Within MACE-MPA-0 (machine-learned potential), the Mn-Ru-Ni-Al compound MnRuNi₂Al₄ in P4/mmm is found to have an E_f of -0.58 eV/atom.